With r2SCAN+SOC, we obtain for intermetallic FeIr₅ [Cmmm] (+2.4% uniaxial strain along [100]) an electronic DOS in a window of about ±0.4 eV centered on the Fermi energy of 0.919 states/eV per atom, a largest local magnetic moment (spin contribution) of 3.205 μ_B and a maximum on-site orbital magnetic moment (absolute value) of 0.080 μ_B.

Calculations on Mo₆As₅P [P-62m] with GGA-PBEsol yield an electronic DOS in a window of about ±0.4 eV centered on the Fermi energy of 0.450 states/eV per atom.